{"formula": "K2TlSb", "sg": "Fm-3m", "xc": "hybrid DFT (HSE06)", "calculated least direct gap [eV]": 1.19}